1. intermetallic WSn in P6/mmm: r2SCAN meta-GGA V/N 21.3 Å^3/atom
2. Hf2SnSSe5 in Cm: vdW-DF2 V/N 28.4 Å^3/atom
3. TiGeSi in C2/m: r2SCAN meta-GGA V/N 15.0 Å^3/atom
4. ZrFe4Pd in F-43m: rev-vdW-DF2 V/N 13.2 Å^3/atom
5. In$_{3}$NSb$_{2}$ in I$\bar{4}$m2: r2SCAN meta-GGA V/N 27.3 Å^3/atom
6. InGaV2O8 in C2/m: r2SCAN meta-GGA V/N 12.5 Å^3/atom
7. Pb$_{4}$CaTe$_{5}$ (lead calcium telluride) in I4/mmm: HSE06 hybrid DFT V/N 34.3 Å^3/atom
8. CsCaAs (cesium calcium arsenide) in P4/nmm: BLYP V/N 39.6 Å^3/atom